r2SCAN+rVV10 gives a film of Cu (111) [Fm$\bar{3}$m] on Ge (111) [Fd$\bar{3}$m], fit 2 (remark: this method failed a lab check: work of separation) an ideal work of separation of 2.44 J m-2. r2SCAN+rVV10 with HSE06 band edges gives CaO$_2$ (001) [I4/mmm] on an AgI (100) [F$\bar{4}$3m] substrate a valence band offset ΔE$_v$ (positive if lower in the substrate) of -0.572 eV and a conduction band offset ΔE$_c$ (positive if lower in the substrate) of 2.26 eV. r2SCAN+rVV10 with HSE06 band edges gives Ta(110) on LaScO3(001) (orthorhombic perovskite structure) an n-type Schottky barrier of 1.86 eV. DFT-r2SCAN gives the (110) face of rutile SnO$_2$ (P4$_2$/mnm) a VBM depth below vacuum (semi-local functional) of 8.26 eV and a χ (semilocal DFT) of 6.49 eV. In the lab, SnO2 (P42/mnm) shows an ionisation energy of 8.6 eV and an electron affinity of 4.8 eV.